Relaxed structures from a DFT study of interstitial H near the interface of SiO2 on Si0.5Ge0.5(001) strained to Si

They can include metastable forms and reference structures, such as a clean host or a free molecule. Learned potentials proposed many of the starting structures, and made any amorphous part.

A periodic cell (Ge88H13O138Si178, charge +1), relaxed in HSE06:
417
Lattice="10.8886 10.8886 0 -10.8886 10.8886 0 0.5626 0.159 30.5215" pbc="T T T"
O 2.862 8.149 0.153
O -8.021 8.155 0.157
O -2.518 2.661 0.271
O -2.511 13.553 0.276
Si 1.697 7.067 0.596
Si -6.948 9.313 0.639
Si 3.936 9.305 0.64
Si -6.487 15.035 0.63
Si 4.405 15.037 0.632
Si 1.704 17.963 0.604
Si -9.569 12.106 0.703
Si 1.325 12.093 0.712
Si -1.742 19.987 0.747
Si -3.384 7.332 0.779
Si -1.747 9.095 0.755
Si -3.598 12.418 0.772
Si 7.285 12.416 0.772
Si -3.379 18.222 0.777
Si -1.446 3.773 0.85
Si -1.436 14.659 0.861
Si 2.815 5.394 1.881
Ge 5.625 8.212 1.948
Si 2.821 16.287 1.883
Si -2.577 5.482 2.017
Ge -5.264 8.216 1.951
Ge 0.133 8.214 1.969
Si -8.082 10.863 2.013
Si 2.811 10.855 2.021
Ge -5.176 13.668 2.046
Ge 5.71 13.665 2.047
Si -2.572 16.372 2.017
Ge 0.135 19.108 1.968
Si -2.598 10.812 2.128
Si 8.29 10.811 2.124
Ge 0.115 2.62 2.169
Ge 0.124 13.504 2.176
Ge -6.678 6.766 3.322
Ge 4.209 6.761 3.319
Si 1.541 4.07 3.388
Ge -1.177 6.782 3.44
Si -9.4 9.538 3.431
Si 1.488 9.531 3.434
Ge -6.678 12.27 3.364
Ge 4.212 12.268 3.368
Si 1.547 14.96 3.389
Ge -1.173 17.675 3.44
Si -3.879 4.142 3.47
Si -4.005 9.544 3.482
Si 6.884 9.542 3.48
Si -3.876 15.032 3.47
Ge -1.258 12.15 3.566
Ge 9.628 12.152 3.562
Ge 0.18 5.382 4.846
Si -8.017 8.17 4.753
Si -2.586 8.186 4.801
Si 2.873 8.165 4.755
Si -8.005 13.647 4.798
Si 2.885 13.647 4.8
Ge -5.328 16.315 4.833
Ge 0.183 16.273 4.845
Ge 5.561 16.316 4.833
Si -2.584 19.076 4.801
Si -2.573 2.757 4.856
Ge 0.15 10.796 4.93
Ge -5.355 10.891 4.865
Ge 5.537 10.889 4.865
Si -2.572 13.646 4.857
Ge 0.15 21.689 4.926
Si -1.226 4.063 6.249
Ge -3.914 6.812 6.228
Ge 1.569 6.797 6.219
Si -6.735 9.511 6.213
Si 4.156 9.51 6.213
Ge -9.339 12.257 6.229
Ge -3.927 12.27 6.247
Ge 1.549 12.258 6.229
Ge 6.964 12.27 6.249
Si -6.696 14.972 6.233
Si -1.223 14.954 6.247
Si 4.194 14.974 6.235
Ge -3.912 17.701 6.226
Ge 1.572 17.689 6.218
Si -1.281 9.483 6.271
Si -1.278 20.374 6.27
Si -2.581 5.4 7.621
Ge -5.322 8.206 7.627
Ge 0.142 8.158 7.632
Ge 5.572 8.208 7.626
Si -8.041 10.847 7.633
Si 2.847 10.846 7.631
Si -2.598 10.859 7.649
Si 8.295 10.861 7.649
Ge -5.308 13.656 7.648
Ge 5.583 13.658 7.648
Si -2.578 16.29 7.62
Ge 0.146 19.051 7.632
Ge 0.152 2.735 7.658
Si 2.874 5.414 7.651
Ge 0.153 13.626 7.659
Si 2.877 16.306 7.652
Si 1.544 4.069 9.046
Ge -1.244 6.767 9.033
Si -3.95 9.54 9.042
Si 1.507 9.518 9.031
Si 6.949 9.54 9.044
Ge -6.708 12.249 9.016
Ge 4.18 12.251 9.012
Si -3.901 14.974 9.045
Si 1.546 14.963 9.045
Si 6.986 14.974 9.049
Ge -1.237 17.656 9.03
Si 1.513 20.404 9.035
Ge 4.202 6.812 9.06
Ge -1.26 12.242 9.065
Ge 9.632 12.239 9.069
Ge 4.204 17.697 9.069
Si 2.88 2.742 10.447
Ge 0.146 5.378 10.445
Si -2.609 8.164 10.389
Si 2.84 8.207 10.448
Si 8.299 8.17 10.392
Ge -5.333 10.893 10.445
Ge 5.558 10.895 10.437
Si 2.882 13.633 10.444
Ge 0.154 16.275 10.448
Ge 0.135 10.837 10.46
Si -2.592 13.645 10.475
Si 8.299 13.645 10.475
Ge -5.278 16.304 10.456
Ge 5.612 16.297 10.469
Si 2.848 19.098 10.458
Ge 0.146 21.727 10.463
Si 4.221 4.076 11.848
Ge 1.532 6.775 11.843
Si -1.314 9.491 11.791
Si 9.607 9.48 11.804
Si -6.727 9.582 11.85
Si 4.156 9.583 11.831
Ge 1.553 12.244 11.839
Si -1.233 4.073 11.877
Ge -3.887 6.807 11.873
Ge -9.326 12.235 11.852
Ge -3.977 12.291 11.881
Ge 6.915 12.286 11.877
Si -1.228 14.964 11.868
Si 4.22 14.954 11.862
Ge -3.877 17.695 11.857
Ge 1.547 17.661 11.855
Ge 0.175 2.725 13.248
Si 2.909 5.405 13.244
Ge 0.025 8.107 13.177
Ge -5.319 8.245 13.19
Ge 5.571 8.247 13.161
Si -2.666 10.805 13.178
Si 8.242 10.808 13.163
Ge 0.171 13.616 13.247
Ge 0.078 19.013 13.21
Si -2.553 5.409 13.291
Si -8.02 10.892 13.329
Si 2.852 10.885 13.305
Si -2.54 16.308 13.28
Si 2.923 16.294 13.261
Ge -5.343 13.689 13.368
Ge 5.556 13.672 13.379
Si 1.395 9.47 14.494
Ge 9.615 12.137 14.507
Ge -1.289 12.154 14.502
Si 1.591 4.066 14.637
Ge 4.252 6.87 14.595
Si 6.925 9.521 14.622
Si 1.594 14.947 14.636
Ge 4.263 17.743 14.63
Si 1.471 20.335 14.561
Si -3.987 9.54 14.656
Si -3.868 15.039 14.719
Si 7.01 15.033 14.745
Ge -1.269 6.79 14.762
Ge -6.724 12.295 14.832
Ge 4.142 12.273 14.83
Ge -1.23 17.66 14.752
Si 2.717 8.168 15.886
Si 0.027 10.732 15.861
Si 0.069 21.624 15.867
Si 8.29 8.261 16.048
Si -2.528 13.555 15.959
Si 8.385 13.555 15.958
Si 2.804 19.057 15.983
Ge 0.242 5.386 16.059
Ge -5.069 5.723 16.124
Ge 5.795 5.715 16.086
Si -2.653 8.244 16.084
Ge 0.257 16.259 16.078
Si 3.009 3.007 16.223
Ge -5.276 10.882 16.171
Ge 5.698 10.895 16.154
Si 3.008 13.884 16.226
O 1.093 0.907 16.576
O 1.09 11.738 16.6
Si 3.869 9.746 17.13
Si -0.802 3.623 17.235
Si -0.808 14.489 17.226
Si 4.221 4.624 17.354
Si 1.807 6.589 17.377
Si -6.907 9.606 17.37
Si -1.475 9.762 17.359
Si 9.456 9.763 17.364
Si -3.589 12.063 17.408
Si 7.358 12.077 17.44
Si 4.236 15.491 17.355
Si 1.833 17.459 17.393
Si 0.808 2.019 17.72
O 2.295 2.68 17.718
Ge 7.012 7.136 17.725
Si 0.799 12.88 17.718
O 2.29 13.533 17.709
Ge -3.949 7.186 17.793
O 3.083 5.695 17.89
O 8.425 10.928 17.924
O -2.482 10.952 17.901
O 3.07 16.515 17.909
H -7.824 10.563 18.046
H 3.085 10.599 18.054
H 4.137 8.622 18.257
H -1.24 4.036 18.579
O 5.028 14.848 18.622
O -5.87 14.904 18.632
H -1.229 14.894 18.579
O 1.101 7.234 18.688
O -0.905 8.967 18.674
O -4.104 12.919 18.699
O 6.824 12.904 18.733
O 1.103 18.079 18.708
O -0.902 19.82 18.672
Si -5.551 8.565 18.911
O 0.329 1.228 19.043
Si 5.525 8.423 19.026
O 0.328 12.115 19.059
O -3.332 4.484 19.422
Si -0.252 7.693 19.438
Si -4.574 14.305 19.38
Si 6.333 14.303 19.389
O -3.337 15.367 19.418
Si -0.243 18.554 19.447
O -1.284 6.434 19.484
O -1.287 17.3 19.501
Si -2.863 6.033 19.67
O -4.949 9.859 19.74
O 5.782 9.886 19.672
Si -2.857 16.899 19.684
O -6.126 7.544 20.063
O 4.985 7.432 20.184
Si 0.053 1.267 20.631
Si 0.053 12.159 20.647
O 0.19 8.183 20.91
O -5.039 14.014 20.879
O 5.853 14.009 20.884
O 0.169 19.054 20.923
O -1.531 12.101 21.021
O 9.354 12.113 20.994
O 0.699 2.635 21.156
Si -5.225 10.42 21.24
Si 5.605 10.455 21.207
O -10.181 10.803 21.244
O 0.69 13.536 21.163
O -3.128 6.317 21.255
O 0.73 10.815 21.263
O -6.214 11.69 21.302
O 4.623 11.717 21.291
O -3.168 17.213 21.252
O -7.611 13.863 21.545
O 3.265 13.916 21.528
Si -6.302 7.688 21.671
O 7.053 10.906 21.704
Si 4.712 13.274 21.748
Si 4.659 7.673 21.771
O -3.819 10.906 21.837
Si -6.151 13.241 21.754
O 1.633 4.991 21.899
Si 0.072 9.469 21.884
O 1.59 15.9 21.931
Si 0.043 20.354 21.875
O 3.127 7.261 22.021
O 3.062 18.187 22.025
Si 1.8 3.37 22.071
O -5.924 9.215 22.073
O 4.957 9.24 22.061
O -1.506 9.734 22.129
O 9.346 9.739 22.092
Si -2.27 11.159 22.126
Si 8.589 11.166 22.074
Si 1.784 14.282 22.077
O -5.34 6.692 22.488
Si -3.85 6.116 22.699
O 5.623 6.768 22.675
Si -3.783 17.015 22.748
Si 2.371 6.08 22.837
Si 2.338 17.002 22.851
O -3.894 4.56 23.162
O -3.857 15.457 23.183
O 0.809 9.173 23.278
O -5.633 13.428 23.274
O 5.221 13.427 23.273
O 0.753 20.085 23.282
O 8.667 11.847 23.521
O 1.5 2.857 23.567
O 3.501 5.243 23.631
O -2.137 11.85 23.569
O 1.518 13.739 23.568
O 3.473 16.167 23.642
O 1.38 6.717 23.926
O -3.142 6.965 23.878
O 1.347 17.634 23.947
O -2.964 17.846 23.861
Si -4.651 14.393 24.127
Si 6.209 14.396 24.12
H 1.947 3.253 24.319
H 1.949 14.147 24.324
Si 0.692 8.078 24.456
Si 0.725 19.02 24.49
O -0.835 7.745 24.764
Si -2.776 12.095 25.022
Si 8.086 12.095 25
O 7.201 13.448 24.966
O -3.655 13.451 24.97
O -0.769 18.718 24.954
Si 3.938 5.11 25.171
Si -2.272 7.224 25.217
O -5.532 15.243 25.182
O 5.332 15.248 25.176
Si 3.919 16.014 25.175
Si -2.214 18.126 25.268
O -3.681 10.806 25.443
O 7.2 10.799 25.441
O 1.536 19.627 25.723
O 2.759 4.201 25.819
O 4.06 6.564 25.842
O 1.392 8.639 25.776
O 2.741 15.099 25.818
O 4.053 17.456 25.866
O -2.132 5.822 26.028
O -1.545 12.326 26.038
O 9.347 12.334 25.978
O -2.104 16.711 26.056
O -2.899 8.376 26.173
O 7.945 8.357 26.186
O -5.418 8.813 26.215
O 5.439 8.828 26.218
Si -3.984 9.552 26.432
Si 6.882 9.552 26.435
H 2.848 10.61 26.398
H -7.954 10.683 26.513
O 0.795 2.658 26.659
O 0.787 13.554 26.679
Si -6.312 7.659 26.94
Si 4.557 7.657 26.928
Si 2.162 9.437 26.95
Si -8.661 9.485 26.975
Si -0.707 2.219 27.12
Si 2.062 3.544 27.121
Si 2.056 14.444 27.126
Si -0.705 13.113 27.163
O -1.49 3.602 27.467
Si -1.877 5.181 27.493
O -1.491 14.495 27.51
Si -1.878 16.073 27.525
O -7.589 8.412 27.59
O 3.261 8.392 27.561
O -7.723 13.5 27.834
O 3.164 13.513 27.833
O -3.964 10.169 27.935
O 6.911 10.172 27.935
O -5.56 15.046 27.929
O 5.34 15.043 27.932
O -5.435 6.833 28.031
O 5.432 6.836 28.024
O 1.647 4.739 28.108
O 1.098 9.935 28.065
O 1.643 15.643 28.11
O 1.104 20.818 28.054
O -0.659 6.02 28.185
O -0.67 16.916 28.23
O -3.24 5.349 28.338
O 10.356 12.043 28.336
O -5.47 12.351 28.281
O 5.406 12.351 28.287
O -3.255 16.247 28.343
O -0.517 12.059 28.384
Si -6.284 13.72 28.53
Si 4.601 13.726 28.532
Si -4.839 16.342 28.605
Si 6.067 16.336 28.606
Si -4.705 11.12 29.014
Si 6.172 11.12 29.017
Si 0.61 5.516 29.064
Si 0.142 10.746 29.084
Si 11.03 10.75 29.061
Si 0.614 16.409 29.083
O -0.969 9.733 29.699
O 9.926 9.737 29.691
O 1.439 6.697 29.79
O -5.769 10.22 29.84
O 5.109 10.216 29.841
O 1.446 17.592 29.799
H -3.113 7.249 29.872
H -3.113 18.136 29.872
O -3.613 11.793 29.987
O 7.265 11.789 29.99
O 0.019 4.475 30.134
O -6.462 14.043 30.107
O 4.416 14.053 30.108
H 2.488 2.266 30.239
O 5.776 5.386 30.206
H 2.487 13.128 30.231
O 0.044 15.358 30.153
O 5.794 16.267 30.209
O -9.932 11.225 30.367
O 0.961 11.196 30.397

A periodic cell (Ge88H13O138Si178, net moment 1 μB), relaxed in HSE06:
417
Lattice="10.8886 10.8886 0 -10.8886 10.8886 0 0.5626 0.159 30.5215" pbc="T T T"
O -8.024 8.156 0.154
O 2.865 8.153 0.152
O -2.515 2.665 0.272
O -2.515 13.555 0.274
Si 1.7 7.073 0.598
Si -6.949 9.313 0.64
Si 3.939 9.309 0.639
Si -6.483 15.04 0.631
Si 4.404 15.041 0.634
Si 1.7 17.965 0.601
Si -9.562 12.102 0.709
Si 1.326 12.096 0.708
Si -3.379 7.335 0.781
Si -1.743 9.099 0.752
Si -3.601 12.42 0.772
Si 7.287 12.42 0.773
Si -3.377 18.225 0.78
Si -1.742 19.991 0.752
Si -1.442 3.775 0.853
Si -1.441 14.663 0.857
Si 2.818 5.398 1.881
Ge -5.263 8.216 1.95
Ge 5.626 8.215 1.95
Si 2.818 16.29 1.884
Si -2.573 5.484 2.019
Ge 0.136 8.218 1.97
Si -8.078 10.861 2.02
Si 2.812 10.858 2.019
Ge -5.176 13.67 2.047
Ge 5.711 13.669 2.048
Si -2.573 16.374 2.02
Ge 0.136 19.109 1.972
Si -2.596 10.814 2.124
Si 8.291 10.815 2.127
Ge 0.119 2.62 2.171
Ge 0.122 13.507 2.17
Ge -6.677 6.767 3.323
Ge 4.212 6.764 3.322
Si 1.546 4.072 3.388
Ge -1.172 6.785 3.442
Si -9.397 9.537 3.437
Si 1.491 9.535 3.435
Ge -6.674 12.271 3.369
Ge 4.214 12.269 3.368
Si 1.546 14.96 3.388
Ge -1.172 17.674 3.443
Si -3.876 4.144 3.473
Si -4.001 9.545 3.48
Si 6.885 9.544 3.482
Si -3.875 15.032 3.473
Ge -1.256 12.152 3.563
Ge 9.631 12.154 3.565
Ge 0.185 5.384 4.847
Si -8.012 8.17 4.76
Si -2.583 8.188 4.802
Si 2.875 8.168 4.757
Si -8.003 13.648 4.8
Si 2.885 13.647 4.799
Ge -5.326 16.316 4.836
Ge 0.185 16.271 4.847
Ge 5.563 16.317 4.836
Si -2.583 19.076 4.803
Si -2.57 2.759 4.86
Ge 0.152 10.8 4.929
Ge -5.346 10.891 4.865
Ge 5.538 10.891 4.868
Si -2.569 13.646 4.857
Ge 0.152 21.691 4.931
Ge -3.91 6.814 6.229
Ge 1.574 6.798 6.222
Si -6.725 9.513 6.216
Si 4.158 9.511 6.216
Ge -9.336 12.259 6.233
Ge 1.551 12.258 6.231
Si -6.693 14.973 6.237
Si -1.221 14.951 6.25
Si 4.195 14.972 6.235
Ge -3.911 17.701 6.23
Ge 1.575 17.685 6.221
Si -1.221 4.065 6.251
Si -1.276 9.485 6.272
Ge -3.921 12.27 6.251
Ge 6.966 12.27 6.252
Si -1.276 20.373 6.272
Si -2.576 5.403 7.623
Ge -5.315 8.207 7.633
Ge 0.146 8.161 7.636
Ge 5.574 8.208 7.631
Si 2.848 10.846 7.634
Si -8.029 10.852 7.633
Ge 5.583 13.656 7.65
Si -2.575 16.288 7.622
Ge 0.148 19.047 7.632
Ge 0.157 2.738 7.663
Si 2.879 5.416 7.656
Si -2.592 10.859 7.653
Si 8.296 10.859 7.651
Ge 0.154 13.624 7.663
Ge -5.303 13.657 7.65
Si 2.878 16.301 7.655
Ge -1.239 6.769 9.037
Si -3.94 9.541 9.05
Si 1.512 9.517 9.037
Si 6.951 9.538 9.049
Ge 4.183 12.247 9.017
Ge -6.703 12.258 9.025
Si -3.898 14.974 9.05
Si 6.989 14.975 9.045
Ge -1.236 17.652 9.033
Si 1.528 20.4 9.024
Si 1.549 4.074 9.052
Ge 4.206 6.812 9.069
Ge -1.255 12.239 9.073
Ge 9.636 12.238 9.069
Si 1.548 14.957 9.052
Ge 4.207 17.693 9.069
Si -2.598 8.166 10.4
Si 8.3 8.164 10.396
Ge -5.328 10.894 10.448
Ge 5.559 10.89 10.444
Ge 0.167 21.725 10.445
Si 2.89 2.757 10.46
Ge 0.153 5.385 10.453
Si 2.846 8.209 10.458
Ge 0.142 10.834 10.469
Si -2.59 13.643 10.48
Si 2.882 13.624 10.452
Si 8.299 13.644 10.471
Ge -5.271 16.305 10.463
Ge 0.154 16.269 10.452
Ge 5.613 16.294 10.468
Si 2.849 19.091 10.457
Si -1.298 9.485 11.81
Si 9.633 9.477 11.779
Si -6.723 9.575 11.844
Si 4.165 9.578 11.848
Ge -9.317 12.232 11.843
Si -1.231 4.071 11.869
Si 4.223 4.1 11.873
Ge -3.887 6.804 11.87
Ge 1.538 6.781 11.858
Ge 1.563 12.228 11.856
Ge -3.978 12.294 11.888
Ge 6.917 12.288 11.876
Si 4.226 14.946 11.861
Si -1.228 14.961 11.876
Ge -3.878 17.695 11.87
Ge 1.546 17.655 11.858
Si 8.278 10.81 13.122
Ge 0.184 2.725 13.232
Ge 0.053 8.117 13.21
Ge -5.319 8.239 13.192
Ge 5.585 8.251 13.185
Si -2.666 10.803 13.18
Ge 0.174 13.608 13.248
Ge 0.071 19.004 13.212
Si -2.555 5.403 13.283
Si 2.929 5.451 13.282
Si -8.016 10.883 13.32
Si 2.86 10.87 13.331
Si -2.541 16.304 13.29
Si 2.923 16.284 13.259
Ge -5.34 13.694 13.377
Ge 5.543 13.653 13.387
Ge -1.288 12.148 14.504
Ge 9.624 12.139 14.488
Si 1.597 4.065 14.617
Si 1.438 9.446 14.56
Si 6.982 9.536 14.593
Si 1.6 14.933 14.637
Ge 4.259 17.736 14.628
Si 1.471 20.331 14.55
Ge 4.262 6.921 14.67
Si -3.986 9.534 14.658
Si -3.877 15.049 14.739
Si 7.007 15.022 14.731
Ge -1.268 6.776 14.754
Ge -6.723 12.283 14.824
Ge -1.245 17.665 14.767
Ge 4.16 12.235 14.86
Si 0.063 21.616 15.849
Si 0.031 10.727 15.863
Si 8.376 13.54 15.935
Ge 0.23 5.356 16.039
Si 2.763 8.218 16.026
Si -2.527 13.554 15.957
Si 2.798 19.054 15.979
Ge -5.076 5.705 16.115
Ge 5.813 5.737 16.119
Si -2.654 8.227 16.079
Si 8.257 8.246 16.072
Ge 5.734 10.866 16.102
Ge 0.255 16.253 16.066
Si 3.004 2.995 16.201
Ge -5.272 10.88 16.174
Si 3.007 13.86 16.228
O 1.086 0.885 16.58
O 1.069 11.755 16.603
Si -0.817 3.603 17.216
Si -0.818 14.499 17.229
Si 4.221 4.603 17.331
Si 9.45 9.759 17.344
Si 4.226 15.476 17.35
Si 1.794 6.54 17.356
Si -6.91 9.601 17.367
Si -1.47 9.743 17.353
Si -3.575 12.057 17.412
Si 7.346 12.05 17.412
Si 1.824 17.45 17.386
Si 0.8 2.011 17.71
O 2.286 2.671 17.694
H 3.581 10.988 17.683
Si 0.785 12.891 17.723
O 2.275 13.546 17.714
Ge -3.964 7.172 17.782
Ge 6.881 7.253 17.762
O 3.055 5.63 17.876
Si 3.407 9.526 17.853
O -2.479 10.931 17.899
O 8.455 10.948 17.911
O 3.068 16.514 17.897
H -7.825 10.561 18.042
H -1.261 4.026 18.555
O -5.893 14.84 18.604
O 5.013 14.847 18.626
H -1.248 14.916 18.575
O 1.05 7.109 18.684
O -0.899 8.931 18.657
O -4.068 12.919 18.707
O 6.813 12.9 18.695
O 1.093 18.059 18.704
O -0.864 19.85 18.653
H 2.267 9.402 18.81
Si -5.557 8.554 18.906
Si 5.265 8.605 18.919
O 0.331 1.239 19.048
O 0.305 12.125 19.06
O -3.351 4.467 19.426
Si -0.267 7.647 19.427
Si -4.573 14.311 19.357
Si 6.319 14.281 19.377
O -3.375 15.412 19.369
O -1.333 17.332 19.438
Si -0.26 18.556 19.421
O -1.323 6.411 19.496
Si -2.915 16.959 19.638
Si -2.898 6.019 19.666
O -4.947 9.844 19.738
O 5.91 9.892 19.729
O -6.13 7.536 20.064
O 4.851 7.519 20.094
Si 0.05 1.258 20.633
Si 0.037 12.144 20.646
O 0.18 8.152 20.896
O -5.03 14.026 20.864
O 5.848 13.975 20.874
O 0.147 19.036 20.909
O -1.548 12.083 21.022
O 9.352 12.102 21.008
O 0.696 2.618 21.178
O -3.172 6.321 21.249
Si -5.238 10.418 21.229
Si 5.641 10.435 21.235
O -10.185 10.785 21.232
O 0.709 10.793 21.247
O 0.676 13.51 21.186
O -3.15 17.216 21.236
O -6.212 11.7 21.27
O 4.627 11.685 21.313
O -7.609 13.872 21.52
O 3.261 13.886 21.519
Si -6.322 7.691 21.669
Si 4.618 7.682 21.69
Si 4.709 13.241 21.743
Si -6.148 13.251 21.726
O -3.836 10.886 21.85
O 7.046 10.938 21.822
O 1.619 4.982 21.912
Si 0.058 9.441 21.861
O 1.591 15.872 21.931
Si 0.037 20.336 21.861
O 3.091 7.274 22.019
O 3.046 18.171 22.018
Si 1.806 3.363 22.071
O -5.965 9.226 22.06
O 4.965 9.221 22.076
O -1.524 9.705 22.107
O 9.347 9.729 22.102
Si -2.282 11.133 22.121
Si 8.602 11.163 22.106
Si 1.787 14.253 22.079
O -5.357 6.717 22.512
O 5.574 6.718 22.554
Si -3.871 6.123 22.699
Si -3.824 17.013 22.699
Si 2.361 6.085 22.833
Si 2.332 16.98 22.844
O -3.915 4.566 23.154
O -3.871 15.457 23.158
O 0.789 9.159 23.262
O -5.641 13.424 23.253
O 5.209 13.426 23.271
O 0.766 20.06 23.262
O 1.542 2.838 23.571
O 3.493 5.249 23.629
O -2.132 11.812 23.569
O 8.743 11.841 23.556
O 1.535 13.718 23.577
O 3.474 16.156 23.638
O 1.367 6.707 23.935
O -3.146 6.961 23.879
O 1.341 17.607 23.945
O -3.068 17.85 23.86
Si -4.657 14.391 24.101
Si 6.202 14.391 24.11
H 1.983 3.252 24.317
H 1.973 14.134 24.324
Si 0.684 8.075 24.448
Si 0.695 18.991 24.464
O -0.843 7.752 24.774
O -3.655 13.447 24.939
O 7.212 13.448 24.942
O -0.818 18.689 24.862
Si -2.78 12.091 25.011
Si 8.1 12.099 25.004
Si 3.941 5.111 25.162
Si -2.279 7.225 25.217
O -5.536 15.23 25.169
O 5.332 15.237 25.18
Si 3.922 16.008 25.17
Si -2.259 18.121 25.232
O -3.691 10.811 25.449
O 7.202 10.808 25.44
O 1.458 19.583 25.737
O 2.761 4.209 25.822
O 4.074 6.562 25.839
O 1.388 8.65 25.762
O 2.743 15.103 25.823
O 4.059 17.455 25.855
O -2.134 5.826 26.034
O -1.552 12.332 26.032
O 9.333 12.342 26.019
O -2.123 16.714 26.037
O -2.914 8.375 26.174
O 7.947 8.363 26.177
O -5.431 8.821 26.22
O 5.44 8.836 26.222
Si -3.994 9.555 26.434
Si 6.885 9.558 26.429
H 2.85 10.614 26.392
H -8.001 10.651 26.445
O 0.789 2.67 26.669
O 0.785 13.558 26.679
Si -6.325 7.661 26.933
Si 4.558 7.66 26.923
Si 2.159 9.441 26.937
Si -8.7 9.465 26.95
Si -0.709 2.232 27.143
Si 2.06 3.555 27.121
Si 2.055 14.446 27.127
Si -0.711 13.118 27.154
O -1.491 3.616 27.49
Si -1.882 5.194 27.502
O 3.256 8.391 27.55
O -1.496 14.502 27.498
Si -1.883 16.081 27.506
O -7.614 8.407 27.568
O -7.727 13.511 27.839
O 3.162 13.515 27.837
O -3.97 10.17 27.938
O 6.916 10.177 27.932
O 5.336 15.048 27.934
O -5.557 15.05 27.928
O -5.453 6.839 28.033
O 5.428 6.842 28.028
O 1.096 20.826 28.05
O 1.643 4.754 28.106
O 1.096 9.941 28.054
O 1.643 15.644 28.113
O -0.666 6.033 28.197
O -0.67 16.921 28.207
O -3.249 5.365 28.341
O -5.476 12.354 28.281
O 5.407 12.355 28.288
O -3.254 16.257 28.336
O -0.523 12.063 28.376
O 10.366 12.061 28.363
Si -6.286 13.727 28.529
Si 4.6 13.729 28.534
Si -4.837 16.348 28.602
Si 6.057 16.345 28.608
Si -4.711 11.123 29.014
Si 6.176 11.123 29.015
Si 0.607 5.525 29.068
Si 0.142 10.751 29.075
Si 11.033 10.755 29.069
Si 0.607 16.416 29.074
O -0.966 9.736 29.695
O 9.927 9.743 29.697
O 1.439 6.705 29.793
O -5.776 10.224 29.841
O 5.114 10.219 29.839
O 1.438 17.597 29.797
H -3.109 7.25 29.874
H -3.108 18.139 29.874
O -3.619 11.796 29.987
O 7.268 11.793 29.989
O 0.023 4.479 30.136
O -6.461 14.05 30.106
O 4.418 14.055 30.11
O 0.027 15.369 30.143
H 2.495 2.259 30.243
O 5.783 5.389 30.205
H 2.49 13.133 30.231
O 5.787 16.275 30.21
O -9.919 11.213 30.375
O 0.963 11.203 30.386
